{"compound": "4H-SiC", "system": "nitrogen-phosphorus pair (N_C–P_C), ground-state structure at each charge state q", "method": "DFT-HSE06", "remark": "not checked against measurements", "change in defect formation energy at -1.5% volumetric strain under hydrostatic deformation, charge state 0 [meV]": 231, "change in defect formation energy at +1.5% volumetric strain under hydrostatic deformation, charge state 0 [meV]": -227, "change in defect formation energy at -2% biaxial strain in the (001) plane for charge state 0 [meV]": 570, "change in defect formation energy at +2% biaxial strain in the (001) plane for charge state 0 [meV]": -728, "ΔE_form (-1% strain, uniaxial stress ∥ [100], q = 0, most stable orientation) [meV]": 85, "ΔE_form (+1% strain, uniaxial stress ∥ [100], q = 0, most stable orientation) [meV]": -147}